DFT results

## wurtzite GaN [P63mc], vacancy of Ga next to interstitial F, net spin 2 μB at charge 0 and 1 μB at charge -1
HISS + one-dimensional multiphonon theory with HSE06 coupling results
remark: the same atoms are lower as another defect; the spin is unsure; from an extrapolated curve; such values missed their lab check badly, and real capture can be far faster
electron capture cross section by direct multiphonon emission at room temperature for the defect in charge state 0: 1.3e-21 cm²

## quartz (SiO₂) [No. 154], P_Si–P_Si, total magnetic moment 1 μB for q = +1 and 0 μB for q = 0
r2SCAN + one-dimensional multiphonon theory with HSE06 coupling results
remark: one charge is never the lowest (negative U); one vibration describes it poorly; from an extrapolated curve; other routes probably dominate; such values missed their lab check badly, and real capture can be far faster
electron capture cross section by direct multiphonon emission at room temperature for the defect in charge state +1: 7e-16 cm²

## 4H-SiC [P63mc], Ti on Si's site next to a vacancy of Si, on the hexagonal site of Si and the quasi-cubic site of Si, net spin 2 μB at charge -2 and 1 μB at charge -3
r2SCAN + one-dimensional multiphonon theory with HSE06 coupling results
remark: from an extrapolated curve; such values missed their lab check badly, and real capture can be far faster
electron capture cross section by direct multiphonon emission at room temperature for the defect in charge state -2: 1.6e-19 cm²

## β-Ga₂O₃, Co_Ga, Ga site in a shell of 6 O, mean radius 2.00 Å, charge states 0 and -1 with net moments of 0 μB and 1 μB respectively, the -1 state being metastable
DD-r2SCAN + one-dimensional multiphonon theory with HSE06 coupling results
remark: the spin is unsure; a lower electronic state was found; a real capture probably passes through an excited state; other routes probably dominate; depends on where the coupling is taken; such values missed their lab check badly, and real capture can be far faster
electron capture cross section by direct multiphonon emission at room temperature for the defect in charge state 0: 3e-18 cm²

## monoclinic HfO₂, Sn_Hf–Liᵢ, total magnetic moment 0 μB for q = +1 and 1 μB for q = 0
r2SCAN + one-dimensional multiphonon theory with HSE06 coupling results
remark: one charge is never the lowest (negative U); from an extrapolated curve; near or past the s-wave limit, so it only shows fast capture; such values missed their lab check badly, and real capture can be far faster
electron capture cross section by direct multiphonon emission at room temperature for the defect in charge state +1: 4.8e-13 cm²

## InGaZnO4 [P2/m], Al on Zn's site next to Li on Zn's site, with its cations ordered, net spin 1 μB at charge +1 and 0 μB at charge 0
DD-r2SCAN + one-dimensional multiphonon theory with HSE06 coupling results
remark: other routes probably dominate; such values missed their lab check badly, and real capture can be far faster
electron capture cross section by direct multiphonon emission at room temperature for the defect in charge state +1: 1.4e-22 cm²

## c-In₂O₃, Ga_In–V_In, at In sites with 6 O neighbors (average 2.19 Å) and 6 O neighbors (average 2.19 Å), spin moment 1 μB in the -2 charge state and 0 μB in the -3 charge state, with the -3 charge state in a metastable structure
r2SCAN + one-dimensional multiphonon theory with HSE06 coupling results
remark: one charge is never the lowest (negative U); such values missed their lab check badly, and real capture can be far faster
electron capture cross section by direct multiphonon emission at room temperature for the defect in charge state -2: 2.7e-18 cm²

## diamond cubic Si [No. 227], Pt_Si–Oᵢ, total magnetic moment 1 μB for q = +1 and 0 μB for q = 0
DD-r2SCAN + one-dimensional multiphonon theory with HSE06 coupling results
remark: from an extrapolated curve; such values missed their lab check badly, and real capture can be far faster
direct MPE hole capture cross section at room temperature (initial charge 0): 5.2e-14 cm²

## HfZrO4 [Pc], Si on Hf's site next to a vacancy of O, on the O site with 2 Hf + 1 Zr neighbours at a mean 2.11 Å, net spin 0 μB at charge 0 and 1 μB at charge -1, in a metastable form at charge 0
HISS + one-dimensional multiphonon theory with HSE06 coupling results
remark: one vibration describes it poorly; near or past the s-wave limit, so it only shows fast capture; such values missed their lab check badly, and real capture can be far faster
electron capture cross section by direct multiphonon emission at room temperature for the defect in charge state 0: 1.3e-13 cm²

## corundum (Al₂O₃), Pt_Al, total magnetic moment 0 μB for q = +1 and 1 μB for q = 0
r2SCAN + one-dimensional multiphonon theory with HSE06 coupling results
remark: the carrier changes its orbital on the way; from an extrapolated curve; other routes probably dominate; such values missed their lab check badly, and real capture can be far faster
electron capture cross section by direct multiphonon emission at room temperature for the defect in charge state +1: 2.6e-19 cm²

## tetragonal SrTiO3 [I4/mcm], Ir on Ti's site, net spin 1 μB at charge 0 and 0 μB at charge -1
HSE06 + one-dimensional multiphonon theory results
remark: the carrier changes its orbital on the way; depends on the cell's size; may include a distortion of the host itself; from an extrapolated curve; other routes probably dominate; such values missed their lab check badly, and real capture can be far faster
direct MPE hole capture cross section at room temperature (initial charge -1): 8.5e-19 cm²
direct MPE hole capture cross section at 150 K (initial charge -1): 6.8e-19 cm²
direct MPE hole capture cross section at 450 K (initial charge -1): 1.6e-18 cm²
hole capture coefficient Cp at room temperature by direct multiphonon capture, initial charge state -1: 5.5e-12 cm³/s
local Arrhenius activation energy of the cross-section for capturing a hole at charge -1, near 300 K: 0.03 eV

## wurtzite AlN [P63mc], B on Al's site next to a vacancy of N, net spin 0 μB at charge +3 and 1 μB at charge +2
r2SCAN + one-dimensional multiphonon theory with HSE06 coupling results
remark: the repulsion is overstated; such values missed their lab check badly, and real capture can be far faster
direct MPE hole capture cross section at room temperature (initial charge +2): 1.4e-22 cm²